DFT results

rhombohedral LuMg2SbO6 in R-3 by r2SCAN -> average volume per atom 12.2 Å3/atom
tetragonal Sc5Ge2N4 in P4mm, spin-restricted by r2SCAN -> average volume per atom 14.0 Å3/atom
orthorhombic Nb2ZnAl7 in Amm2 by r2SCAN -> average volume per atom 15.7 Å3/atom
rhombohedral Nb2Be17 in R-3m by r2SCAN-L -> average volume per atom 8.8 Å3/atom